Simulation summary

When strontium europium fluoride (SrEu₂F₆) [Immm, No. 71] is calculated with r2SCAN (remark: the magnetic order is undecided), the max. atomic moment is 6.78 Bohr magnetons, the saturation magnetisation μ_0M_s is 1.11 T and the energy advantage of parallel spin alignment over the best alternative arrangement is 0.0 meV per magnetic atom. We ran r²SCAN+U on lead manganese rhenium oxide (Pb₂MnReO₆) [P2/c, No. 13] and found that its max. atomic moment is 4.20 Bohr magnetons, its saturation magnetisation μ_0M_s is 0.00 T and its energy advantage of parallel spin alignment over the best alternative arrangement is -23 meV per magnetic atom. We ran r2SCAN on alpha-CrF₄ and found that its max. atomic moment is 1.52 Bohr magnetons, its saturation magnetisation μ_0M_s is 0.00 T and its energy advantage of parallel spin alignment over the best alternative arrangement is -17 meV per magnetic atom. We ran r²SCAN+rVV10 on CrVP₂S₆ [C2, No. 5] (remark: the magnetic order is undecided) and found that its max. atomic moment is 3.28 Bohr magnetons, its saturation magnetisation μ_0M_s is 0.00 T and its energy advantage of parallel spin alignment over the best alternative arrangement is -171 meV per magnetic atom. We ran r2SCAN on the Lu-Co-Sn compound LuCoSn [Pnma, No. 62] and found that its max. atomic moment is 1.50 Bohr magnetons, its saturation magnetisation μ_0M_s is 0.00 T, its magnitude of the spin polarisation P at the Fermi energy is 0.0 % and its energy advantage of parallel spin alignment over the best alternative arrangement is -62 meV per magnetic atom. We ran r2SCAN on FeAu(CN)3 [P-1] and found that its max. atomic moment is 3.23 Bohr magnetons and its saturation magnetisation μ_0M_s is 0.00 T. When Ti₃Fe₃Si₂B [P6̄2m, No. 189] is calculated with PBE, the max. atomic moment is 0.83 Bohr magnetons, the saturation magnetisation μ_0M_s is 0.00 T, the magnitude of the spin polarisation P at the Fermi energy is 0.0 % and the energy advantage of parallel spin alignment over the best alternative arrangement is -22 meV per magnetic atom. When Ca2PuF7 [Immm] is calculated with r2SCAN, the max. atomic moment is 4.45 Bohr magnetons, the saturation magnetisation μ_0M_s is 0.00 T and the energy advantage of parallel spin alignment over the best alternative arrangement is -1 meV per magnetic atom. When NiMnTeO₆ [P312, No. 149] is calculated with r²SCAN+U, the max. atomic moment is 3.09 Bohr magnetons, the saturation magnetisation μ_0M_s is 0.64 T, the magnitude of the spin polarisation P at the Fermi energy is 100 % and the energy advantage of parallel spin alignment over the best alternative arrangement is 48.5 meV per magnetic atom. We ran r2SCAN on Cs2Fe2O3Se [Pma2] and found that its max. atomic moment is 3.39 Bohr magnetons, its saturation magnetisation μ_0M_s is 0.00 T and its energy advantage of parallel spin alignment over the best alternative arrangement is -528 meV per magnetic atom. When cesium iron tin sulfide (CsFeSnS₃) [Fmmm, No. 69] is calculated with r²SCAN+rVV10, the max. atomic moment is 3.26 Bohr magnetons, the saturation magnetisation μ_0M_s is 0.00 T and the energy advantage of parallel spin alignment over the best alternative arrangement is -377 meV per magnetic atom. We ran r²SCAN+rVV10 on EuCN₂ [Pnma, No. 62] and found that its max. atomic moment is 6.73 Bohr magnetons, its saturation magnetisation μ_0M_s is 1.30 T and its energy advantage of parallel spin alignment over the best alternative arrangement is 5 meV per magnetic atom.